formula & symmetry & case & functional & μn computed using full matrix elements [cm²/Vs] \\
\hline
CaCdGe2O6 & R3 & carriers: electrons & full matrix elements in PBEsol, on HSE06's bands & 210 \\